DFT (r2SCAN) run on Ta3Ni4Pt2 (space group I4/mmm), neutral Ni vacancy, Ni-rich finished: defect formation energy = 1.75 eV
DFT (r2SCAN) run on trigonal ZrMo₇N₈ (space group P3m1, trigonal), point defect V_N⁰, at the N-rich extreme finished: defect formation energy = 2.21 eV
r²SCAN+rVV10 run on tetragonal NaSr₂NiCl₃ (space group P4/mmm, tetragonal), point defect V_Cl⁰, at the Cl-rich extreme finished: defect formation energy = 4.44 eV
DFT (r2SCAN) run on trigonal Zr₃₆Cd₁₅In₃N₁₉ (space group P3m1, trigonal), point defect V_N⁰, at the N-rich extreme finished: defect formation energy = 0.64 eV
DFT (r2SCAN) run on AgIn5Hf2(BO3)8 (space group R-3), neutral O vacancy, O-rich finished: defect formation energy = 5.74 eV
r²SCAN+rVV10 run on rhombohedral Mg₄Zn₄As₂Te₃Se₂ (space group R3m, rhombohedral), point defect V_Te⁰, at the Te-rich extreme finished: defect formation energy = 3.56 eV
DFT (r2SCAN) run on tetragonal MnHf₄N₅ (space group I4/m, tetragonal), point defect V_N⁰, at the N-rich extreme finished: defect formation energy = 3.36 eV
DFT (r2SCAN) run on cubic Be₇C₂N₂ (space group Fd3̄m, cubic), point defect V_N⁰, at the N-rich extreme finished: defect formation energy = 5.64 eV
DFT (r2SCAN) run on cubic Th₃Ir₃O₁₁ (space group Pn3̄, cubic), point defect V_O⁰, at the O-rich extreme finished: defect formation energy = 3.22 eV
DFT (r2SCAN) run on monoclinic Hf₄C₂N (space group C2/m, monoclinic), point defect V_N⁰, at the N-rich extreme finished: defect formation energy = 3.22 eV
DFT (r2SCAN) run on Ba2HfTaO6 (space group P-3m1), neutral O vacancy, O-rich finished: defect formation energy = 6.99 eV
DFT (r2SCAN) run on tetragonal V₂W₁₀N₁₃ (space group P4/mbm, tetragonal), point defect v_N⁰, at the N-rich extreme finished: defect formation energy = 0.82 eV
DFT (r2SCAN) run on BAs3N (space group P312), neutral N vacancy, N-rich finished: defect formation energy = 7.14 eV
DFT (r2SCAN) run on orthorhombic ordered Hg₀.₅Cd₀.₂₅Zn₀.₂₅S (space group P222₁, orthorhombic), point defect V_Zn⁰, at the Zn-rich extreme finished: defect formation energy = 4.07 eV
DFT (r2SCAN) run on rhombohedral CuSc₇O₁₂ (space group R3̄, rhombohedral), point defect V_O⁰, at the O-rich extreme finished: defect formation energy = 2.43 eV
r²SCAN+U run on rhombohedral Ba₃NiO₄ (space group R3̄, rhombohedral), point defect V_Ni⁰, at the Ni-rich extreme finished: defect formation energy = 3.13 eV